tetragonal Sb1 Ta8 (I4/mmm, no. 139) by r2SCAN (remark: doubtful: the cell is unstable against strain in DFT) → elastic constant C11 194.1 GPa, elastic constant C12 242.4 GPa, elastic constant C13 152.8 GPa, elastic constant C33 255.9 GPa, elastic constant C44 80.73 GPa
MnFe2Pt2Ni (P4/mmm) by r2SCAN (remark: not the ground state) → formation energy -0.32 eV per atom
rhombohedral Cu1 In4 S1 Sb4 (R3m, no. 160) by PET-OMat-S (machine-learned potential) → volume 32.5 Å³ per atom
CrFe5Al2 (I4/mmm), -2.4% uniaxial strain along [001] by PBEsol → magnetic moment 0.52 μB per atom
hexagonal In1 Nb1 Pt1 (P-62m, no. 189) by r2SCAN → calculated band gap 0.00 eV
tetragonal N3 Ti2 Zr1 (I4/mmm, no. 139) by HSE06 → density of states within about 0.2 eV of the Fermi level 0.285 states/eV per atom
monoclinic C4H6N2S3 (P21/c, no. 14) by rVV10 (remark: doubtful) → hole mass (harmonic mean over directions) 4.308 m_e
alpha-CF4 (C2/c, no. 15), at 6 gigapascals by PBEsol+D3(BJ) → calculated band gap 10.95 eV
wurtzite-stannite Cu2CdSiS4 by HSE06 → calculated band gap 2.37 eV; vs observed: band gap 2.45 eV (orthorhombic)
monoclinic Bi1 Ge1 Sb1 Te4 (Cm, no. 8), ε_biax = -3.6% in the (100) plane by r2SCAN+rVV10 → longest distance from Sb to its first shell of neighbours 3.192 Å, strain normal to the (100) plane 2.940 %
hexagonal Cs1 S2 Sc1 (P63/mmc, no. 194) by r2SCAN → electron effective mass 0.57 electron masses
Rh2CoPtAl4 (R-3m), -2% biaxial strain in the (0001) plane by PBEsol → volume 12.7 Å³ per atom
triclinic C4H9NO2S (P-1, no. 2) by LDA → calculated smallest direct gap 4.180 eV
tetragonal Co1 Cu1 Ti2 (I4/mmm, no. 139) by LDA (VWN) → density of states within about 0.2 eV of the Fermi level 1.211 states/eV per atom, largest spin moment on one atom 0.000 μB
L21 VCo2Si by HSE06 → volume 11.2 Å³ per atom
tetragonal Ag1 Cu1 Hf1 Hg1 S4 (I-4, no. 82) by WC (remark: doubtful: it includes the strain energy of another functional's geometry) → formation energy -0.65 eV per atom